gas-phase reaction Si(CH3)3(OH) → C2H6 + Si(CH3)(OH) by ωB97M-V//PBE0-D3(BJ) (remark: not checked against measurements) -> reaction enthalpy at 298 K 228.0 kJ/mol
amorphous HfO<sub>2</sub> film surface with an areal OH density of 6.7/nm², reaction O-H* + Ru(EtCp)2 → O-Ru(EtCp)* + EtCpH (Ru(EtCp)2 = bis(ethylcyclopentadienyl)ruthenium) at a full inhibitor layer of butanethiol (bound by BuSH + OH* → C4H9S* + H2O; 3.3 per nm²), less one molecule per cell,, surface cell area 1.19 nm², p = 10 Pa by transition-state theory on ωB97M-V//r2SCAN+rVV10 (remark: not checked against measurements; a lower path may exist; one patch of a glass that a learned potential made; with estimated vibrations) -> Arrhenius activation energy of the reaction from the adsorbed state (250 °C) 2.52 eV, log10 of the rate constant of the reaction from the adsorbed state in s⁻¹ (250 °C) -11.8, log10 of the reverse rate constant in s⁻¹ (250 °C) 4.4, log10 of the forward rate per site in s⁻¹, ignoring the reverse reaction (250 °C) -15.5
gas-phase EI fragmentation MoOF<sub>4</sub> + e⁻ → [MoOF<sub>3</sub>]⁺ + F + 2e⁻ by r2SCAN-D4//ωB97X-D3(BJ) (remark: not checked against measurements) -> thermochemical threshold energy at 0 K 13.59 eV
aqueous conversion of [Ce(C2HO4)(H2O)7]²⁺ (capped square antiprismatic, doublet, ligand bound by 2 carboxyl O, protonated at carboxyl O) to [Ce(C2HO4)(H2O)8]²⁺ (tricapped trigonal prismatic, doublet, ligand bound by 1 carboxyl O, protonated at carboxyl O), balanced by liquid water; ligand, in any protonation state: oxalate by r2SCAN-D4/SMD//B3LYP-D4 with no outer waters (remark: not checked against measurements; Ce's f orbital was held fixed, which can move it by several kJ/mol) -> standard Gibbs energy change at 25 °C 5.2 kJ/mol
the gas-phase abstraction Ru(EtCp)2 + H → Ru(cyclo[C(CH2CH2)CHCHCHCH])(EtCp) + H2 by ωB97X-D3(BJ) -> Hirshfeld charge on the Ru in the first product 0.29 e, H-H distance (new bond in the second product) 0.76 Å, H-H Mayer bond order (new bond in the second product) 1.00
O-site F dopant in a-InGaZnO<sub>4</sub> (3 K/ps quench), on the site of the oxygen atom that had bonds of 1.82, 1.91 and 2.07 Å to Ga, Zn and In, E<sub>F</sub> at the bottom of the conduction band, with respect to ½F<sub>2</sub> and ½O<sub>2</sub> by HSE06 (remark: a learned potential made the glass; not checked against measurements; one site in one model; the ion has left its site, so it's more like an interstitial near a neutral vacancy; includes a lasting rearrangement of the glass) -> formation energy (charge -1) 0.76 eV
cyclo[CH(SiCl<sub>3</sub>)CHCHCHCH]* → cyclo[CH(SiCl<sub>2</sub>)CHCHCHCH]* + Cl* on Si-terminated C54-TiSi<sub>2</sub>(111) by RPBE//rev-vdW-DF2 -> energy of the transition state relative to the gas-phase reactant 1.33 eV
the gas-phase dissociative ionization e⁻ + Rh(NH3) → Rh⁺ + NH3 + 2 e⁻ by CCSD(T)//ωB97X-D3(BJ) (remark: not checked against measurements; spin-contaminated; an atom's spin-orbit lowering may be too small) -> thermochemical threshold energy at 0 K 8.27 eV
clean Si(001)-2×1, reaction SbH3(g) → SbH2* + H* (dissociative adsorption) at the two atoms of one dimer (bare Si and bare Si), 2.36 nm² cell by r2SCAN+rVV10 (remark: not checked against measurements) -> adsorption energy before reaction (negative if bound) -0.96 eV, reaction energy (from the separated reactants to the product) -2.68 eV
isolated Sr⁰–Sb⁰ atom pair, lowest state found, E(AB) − E(A) − E(B) by scalar-relativistic PBE0 (remark: not checked against measurements) -> interaction energy (2.2 Å apart) 2.148 eV, interaction energy (2.4 Å apart) 0.447 eV, interaction energy (2.6 Å apart) -0.537 eV, interaction energy (2.8 Å apart) -0.995 eV
ferroelectric LiTaO<sub>3</sub>, Ti<sub>Li</sub> by G₀W₀@r2SCAN + r2SCAN relaxation energies (remark: less sure for a partly filled d or f shell; the host's gap is unsure; not converged with the cell's size; not checked against measurements) -> transition level above valence band (+3/+2) 3.97 eV
CaCu5-type LaCu<sub>5</sub> (P6/mmm, no. 191), DFT-r2SCAN optimised crystal structure by HSE06 + Boltzmann transport with a constant mean free path (remark: the same calculation in r2SCAN missed its lab check; a component's sign depends on the scattering that is assumed; so anisotropic that a polycrystal's value can lie far from the mean) -> ordinary weak-field Hall coefficient at 295 K (negative if electron-like) (field along a) -0.307 ×10⁻¹⁰ m³/C, ordinary weak-field Hall coefficient at 295 K (negative if electron-like) (field along c) -7.82 ×10⁻¹⁰ m³/C, ordinary weak-field Hall coefficient at 295 K (negative if electron-like) (averaged over directions) -2.81 ×10⁻¹⁰ m³/C